A Ti atom (bonded to 4 O) of gaseous tetraethoxotitanium (Ti(OEt)4) (free molecule) was studied in HSE06 ΔSCF on r2SCAN+rVV10 geometries (remark: less sure for a transition metal in a compound), where its shift in Ti 2p3/2 core ionisation energy relative to titanium attached to 4 Cl in TiCl₄ gas equals -2.32 eV. Within RPBE on r2SCAN geometries, the (110) antiphase boundary in rhodium aluminide (RhAl) (Pm3̄m, no. 221) (R = 1/2[11̄1], after lateral translation from the ideal configuration, normal strain ε = +3%, incl. work against the constant normal stress) (remark: the same calculation in r2SCAN missed its lab check) is found to have a fault energy per unit area of 379 mJ/m². A C atom (in C12H11Mo; bonded to H and 2 C, and to 2 Mo of the surface) of reacted Mo(C6H6)2 (split into C12H11Mo (on Mo) and H (on Mo)) on pristine Mo(110) (surface coverage 0.89 nm⁻²) was studied in r2SCAN on r2SCAN+rVV10 geometries (remark: other products may be lower), where its ground-state Bader charge of C equals -0.31 e, its net Bader charge of the core-ionized carbon atom, core-hole charge included equals -1.28 e and its number of electrons gained by the adsorbate on core-hole formation from Bader analysis, which overestimates the charge transfer equals 0.88. Within optB88-vdW//rev-vdW-DF2, CH₃C(C)OH(ads) on Rh(211) (remark: the same calculation in rev-vdW-DF2 missed its lab check) is found to have a formation energy referenced to gas-phase CH₄, H₂O and H₂ of 2.43 eV.